ReSnSe4 in P3m1
functional: DFT (LDA)
net magnetic moment μ: 0.1 μB/atom